First-principles data

According to GGA-PBE, ZnSiPSb (space group R3m) (on the lattice of ZnSiPBi) has an average nearest-neighbor distance of 2.494 Å and a ⟨d⟩ from the Sb site to its 4 NNs of 2.617 Å.
At the PET-OMat-S (machine-learned potential) level, rhombohedral Fe6GeAs (space group R-3m, #166) shows a K0 of 160 GPa.
At the HSE06@PBE level, Ga3Al5N8 (space group P3m1) (P3m1 order with 12% unlike pairs) shows a theoretical electronic band gap of 4.01 eV.
At the WC level, tetragonal Sr2ScTaO6 (space group P4/mmm, #123) shows a reciprocal of the direction-averaged inverse hole effective mass of 1.429 m0.
At the GW (G0W0 from PBE) level, trigonal HgZn3S4 (space group P3m1, #156) (+1.5% equibiaxial strain in (0001)) shows a theoretical electronic band gap of 1.46 eV.
According to GGA-PBE, Ba4HfO6 (space group R-3c) (+1% biaxial strain in the (0001) plane) has a mean atomic volume of 18.8 A^3/atom.
According to rev-vdW-DF2, monoclinic SnPbSSe (space group Pm, #6) (-2.25% uniaxial deformation along [010]) has a mean atomic volume of 26.7 A^3/atom.
According to PET-OMAD-S (machine-learned potential), GeHf3C3Sn (space group R3m) has a mean atomic volume of 17.7 A^3/atom.